Computed values

thermal ALD of Rh on Rh(111) from Rh(acac)(cod), then O3, then H2, doses: 10 Pa for 2 s then 100 Pa for 10 s then 100 Pa for 10 s, with 5 s purges, acac: acetylacetonate, cod: 1,5-cyclooctadiene; a mean-field microkinetic model on optB88-vdW//rev-vdW-DF2 (worse than guessing on published processes) (remark: this model missed its lab check; the model has no sink for the precursor's carbon, so any that stays limits growth; no sign that the precursor is stable); upper temperature limit of the ALD window (scanned from 50 to 400 °C) 400 °C
two-step thermal ALD cycle for Ru on Ru(0001) (Ru(cymene)(chd) followed by N2H4), doses: 10 Pa for 2 s then 100 Pa for 10 s, with 5 s purges, chd: 1,3-cyclohexadiene, cymene: p-cymene; a mean-field microkinetic model on rev-vdW-DF2 (worse than guessing on published processes) (remark: this model missed its lab check; the model has no sink for the precursor's carbon, so any that stays limits growth; no sign that the precursor is stable; rests on which adsorbates are assumed to crowd each other; the precursor may go on decomposing, so the real window may end far lower; the film may be impure); upper temperature limit of the ALD window (scanned from 50 to 400 °C) 400 °C
Ir(acac)3/N2H4 thermal ALD process for Ir on Ir(111), doses: 10 Pa for 2 s then 100 Pa for 10 s, with 5 s purges, acac: acetylacetonate; a mean-field microkinetic model on rev-vdW-DF2 (worse than guessing on published processes) (remark: this model missed its lab check; the model has no sink for the precursor's carbon, so any that stays limits growth; no sign that the precursor is stable; rests on which adsorbates are assumed to crowd each other; the precursor may go on decomposing, so the real window may end far lower; the film may be impure); upper temperature limit of the ALD window (scanned from 50 to 400 °C) 400 °C